DFT results

| compound | symmetry | theory | remark | magnetic moment per atom [μB/atom] |
|---|---|---|---|---|
| Zn16SnSi7O32 | I-4 | r²SCANh | - | 0.0 |
| NaRh4As12 | Im-3 | r²SCAN+rVV10 | - | 0.0 |
| MgGa2SnN4 | I-4 | r2SCAN | - | 0.0 |
| HfTa2N | P4/nmm | r2SCAN | - | 0.0 |
| Ta2PtSe7 | C2/m | vdW-DF3-opt2 | - | 0.0 |
| Mg16B144PN15 | R3m | r2SCAN | - | 0.0 |
| Ni7SnP2 | I4/mmm | r2SCAN | - | 0.0 |
| thortveitite-type In2Ge2O7 | C2/m | PBE0 | - | 0.0 |
| LiScSiO4 | Pnma | r2SCAN | - | 0.0 |
| Zr2GaC MAX phase | - | r2SCAN | - | 0.0 |
| Ga2AlSb3 | I-4m2 | r²SCAN+rVV10 | - | 0.0 |
| K3Cu3As2 | R-3m | r²SCAN+rVV10 | - | 0.0 |
| L12 Pd3Sn | - | PBEsol | - | 0.0 |
| ErFeRu | Imma | r²SCAN+rVV10 | 4f moments left out | 0.9 |
| MnCo2Al8 | Cmmm | r2SCAN | - | 0.3 |
| YRuAl | Pnma | r²SCAN+rVV10 | - | 0.0 |
| clinopyroxene CaMgGe2O6 | - | r2SCAN | - | 0.0 |
| CaAl2Sb2O7 | R32 | HSEsol | - | 0.0 |
| MgZn7Ti8N16 | P1 | r²SCANh | - | 0.0 |
| Ag2TiTe3 | C2/m | r²SCAN+rVV10 | - | 0.0 |
| Ag4Cu8PtP3S16 | P1 | r2SCAN | the magnetic order is undecided | 0.0 |
| LiPdSn4 | I4/mcm | r²SCAN+rVV10 | - | 0.0 |
| chalcopyrite TlCuSe2 | - | r²SCAN+rVV10 | - | 0.0 |
| Sr2MgP2 | Cmc21 | r2SCAN | - | 0.0 |
| UPtGe | Pnma | r2SCAN | - | 0.0 |
| Cu3Sn | P63/mmc | r2SCAN | - | 0.0 |
| AuTa11N12 | R32 | r2SCAN | - | 0.0 |
| Cu2CdIn2Se5 | Cm | r2SCAN | - | 0.0 |
| Pd3Te4 | C2/m | r2SCAN | - | 0.0 |
| Zr8C3O2 | C2/m | r2SCAN | - | 0.0 |
| InAlSe2 | I4/mcm | r²SCAN+rVV10 | - | 0.0 |
| ScNb2O6 | P21/c | r2SCAN | the magnetic order is undecided | 0.1 |